Calculated properties

Formula, Symmetry, Method, Density of states at the Fermi energy [per eV per atom]
Mg2NiCu, No. 123, DFT-r2SCAN, 0.37
CuCr5S8, No. 216, DFT-r2SCAN, 0.35
perovskite-type SmRh3B, -, DFT-r2SCAN, 0.57
TiPS, Immm, DFT-r2SCAN, 0.13
CrSiSe2F, P4/mmm, DFT-r2SCAN, 0.47
NaCuCrS3, P21/m, DFT-r2SCAN, 0.32
Zr2MnSi2, No. 12, DFT-r2SCAN, 0.39
BaSn2, No. 164, DFT-r2SCAN, 0.035